Formula & System & Theory & La effective coordination number & Average bond length l_av of La [Å] & Hf effective coordination number & Average bond length l_av of Hf [Å] & V effective coordination number & Average bond length l_av of V [Å] \\
\hline
non-polar Pbcn phase of HfO2 with 6.25% of the cations replaced by La and 6.25% by V & no applied stress, one SQS realization with cell contents Hf28La2V2O64 & r2SCAN+rVV10 & 6.2 & 2.367 & 5.7 & 2.078 & 4.5 & 1.821 \\